Task: estimate the PET-OMAD-S+D3(BJ) (machine-learned potential) result for YSc2InN4 [R-3m] (+1% biaxial strain in the (10-10) plane).
Answer: strain energy 2.848 meV/atom and half-trace of the in-plane stress tensor (compression negative) 3.811 GPa

Task: estimate the GFN1-xTB (tight binding) result for Mo2SSe3 [Imm2, no. 44] (remark: doubtful: it relaxed to a cell whose proportions differ from the given one's by over 8%).
Answer: theoretical minimum direct band gap 0.979 eV

Q: What does r2SCAN meta-GGA give for Ni2SrAs2 [P4/nmm, no. 129]?
A: The DOS near EF (about ±0.2 eV) is 0.624 states/eV per atom.

Q: What does DFT (PBEsol) give for CuGdSrO4 [I4mm, no. 107]?
A: The DOS near EF (about ±0.2 eV) is 0.270 states/eV per atom, the spin polarization ratio near the Fermi energy is 0.46 % and the highest spin magnetic moment among all atomic sites is 6.781 μB.